Calculated properties

Crystal; Space group; Theory; Real part of the relative permittivity at 633 nm; Imaginary part of the relative permittivity at 633 nm
In2Pd8Hf; C2/m; r²SCAN; -3.1; 20
Pd5CaB2; Immm; r²SCAN; -4.8; 27
PaCdI2F6; Cmmm; r²SCAN+rVV10; 0.56; 0.25
CuPdSe2; P-1; r²SCAN; 4.3; 14
AlZnCo2; P4/mmm; r²SCAN; 0.04; 21
Ba2LaAg2TaO8; P4/mmm; r²SCAN; 1.9; 1.2
PdIrY2; P4/mmm; r²SCAN; -5.8; 9.6
Ti5S2; C2/c; r²SCAN; 0.10; 24
Hf3RhIrCuAl3; P-6; r²SCAN; -1.3; 25
PbPd2La2; P4/mbm; r²SCAN; 0.16; 14
pilsenite (Bi4Te3); -; r²SCAN+rVV10; 5.6; 56
Sn2Pd4Mg3; P-3m1; r²SCAN; -3.1; 3.9
Hf; R-3m; r²SCAN; -0.31; 21
Bi10Se3; R-3m; r²SCAN+rVV10; 12; 36
Ga8Ir2Rh; C2/m; r²SCAN; 3.6; 19
In3IrNi2Y3; P-62m; r²SCAN; 0.62; 15
ZnPdRhSr2; Imm2; r²SCAN; -2.1; 12
Al2Ga3Sc3; Cmcm; r²SCAN; 0.43; 20
NiLaC; P-1; r²SCAN; 5.1; 15
Y2SrSe3; P-3m1; r²SCAN+rVV10; -3.6; 2.8
Ta5Ge3B; P63/mcm; r²SCAN; 0.10; 23
TiZrHf6; Amm2; r²SCAN; 2.7; 29
Zr2Sc; C2/c; r²SCAN; -1.9; 27
LaRh4Sn; F-43m; r²SCAN; -19; 29
ZnPt8B2; C2/m; r²SCAN; -6.3; 20
Zn7Cu4Sr3; C2/m; r²SCAN; -10; 12
L12 Pt3Lu; Pm-3m; r²SCAN; 17; 17
RuSc3C4; Immm; r²SCAN; 7.0; 14
Ni4SmSi; Cmmm; r²SCAN; -8.1; 17
Bi2Y4AsS; P2/m; r²SCAN+rVV10; 7.6; 8.4
Al3InZn4Sr2; P-4m2; r²SCAN; -1.2; 22
Al4IrSrSi2; P4/mmm; r²SCAN; 7.3; 18